compound & symmetry & system & method & remark & density of states within about 0.4 eV of the Fermi level [states/eV per atom] \\
\hline
Ta4WC2N3 & P3m1, No. 156 & neutral native carbon interstitial (C_i), 40-atom cell & DFT-PBEsol & doubtful: the average over energy may be far from the value at the Fermi level itself, and can even change the other way & 0.247 \\